DFT results

- ordered TaS₀.₅Se₁.₅ (P3m1), I dopant on a Se site (site 3 of 3), on 1 of 12 sublattice sites: PBE+D3(BJ) substitution energy E_sub -0.05 eV
- half-Heusler ScAuSn, Sb dopant on a Sn site, on 1 of 8 sublattice sites: DFT (PBEsol) substitution energy E_sub 0.41 eV